1. Ta8Pd (I4/mmm), at 3 GPa: PBEsol density of states within about 0.2 eV of the Fermi level 0.750 states/eV per atom
2. SrMoF₆ (strontium molybdenum fluoride) (I4/m): optB88-vdW density of states within about 0.2 eV of the Fermi level 0.952 states/eV per atom, spin polarisation near the Fermi level 100 %, largest spin moment on one atom 1.712 μB
3. In-Sn compound In₇Sn₂ (P3̄1m), biaxial ε∥ = -0.8%, (112̄0) plane: HSE06 (remark: doubtful) density of states within about 0.2 eV of the Fermi level 0.411 states/eV per atom
4. Rh-Pt-Al compound RhPtAl₂ (Cmmm), with the lattice vectors of RhNiAl₂: optPBE-vdW density of states within about 0.2 eV of the Fermi level 0.485 states/eV per atom, mean Fermi velocity 5.665 10⁵ m/s
5. IrNi (Pm-3m): PBEsol density of states within about 0.2 eV of the Fermi level 1.156 states/eV per atom, mean Fermi velocity 4.035 10⁵ m/s, elastic constant C11 303.1 GPa, elastic constant C12 313.7 GPa, elastic constant C44 226.3 GPa
6. YScGa (P4/nmm), on the lattice of YScSn: LDA density of states within about 0.2 eV of the Fermi level 1.596 states/eV per atom
7. Ta-V compound Ta₅V (P4/mmm): r2SCAN+D3(BJ)-ATM density of states within about 0.2 eV of the Fermi level 1.403 states/eV per atom
8. Sc2HfO (Cmmm): PBEsol density of states within about 0.2 eV of the Fermi level 0.855 states/eV per atom, mean Fermi velocity 3.008 10⁵ m/s, shear modulus (Hill average) 60.95 GPa, Young's modulus (Hill average) 153.5 GPa, Drude plasma energy (mean over directions) 3.893 eV, resistivity times mean free path, ρλ (mean over directions) 11.92 10⁻¹⁶ Ω m²
9. TaRu5Al4 (P4/mmm): BLYP density of states within about 0.2 eV of the Fermi level 0.631 states/eV per atom
10. W-Mo-Ru-Pt compound WMoRuPt (Pmmm): WC+SOC density of states within about 0.2 eV of the Fermi level 0.603 states/eV per atom, mean Fermi velocity 5.518 10⁵ m/s
11. CaAgZnSi₂ (calcium silver zinc silicide) (I4̄m2), biaxial ε∥ = +1.5%, (001) plane: WC density of states within about 0.2 eV of the Fermi level 0.219 states/eV per atom
12. LaTi₂Si₂N (I4/mmm): HISS density of states within about 0.2 eV of the Fermi level 0.523 states/eV per atom
13. NbMoSe₃Te (P3m1), biaxial ε∥ = -3%, (0001) plane: rVV10 density of states within about 0.2 eV of the Fermi level 0.626 states/eV per atom, energy relative to the unstrained cell 22.60 meV/atom, mean in-plane stress, positive in tension -5.378 GPa
14. Ca-La-Ir compound Ca₂La₂Ir (P4/mmm): r2SCAN density of states within about 0.2 eV of the Fermi level 0.772 states/eV per atom, Drude plasma energy (mean over directions) 2.766 eV, Drude plasma energy (in the basal plane) 2.869 eV, Drude plasma energy (along c) 2.549 eV, resistivity times mean free path, ρλ (mean over directions) 25.98 10⁻¹⁶ Ω m², resistivity times mean free path, ρλ (in the basal plane) 24.90 10⁻¹⁶ Ω m²
15. PdAuO₂ (palladium gold oxide) (R3̄m): LDA density of states within about 0.2 eV of the Fermi level 0.607 states/eV per atom, mean Fermi velocity 3.793 10⁵ m/s
16. In₂Ga₂N₃Sb (Amm2): r2SCAN (remark: doubtful) density of states within about 0.2 eV of the Fermi level 0.139 states/eV per atom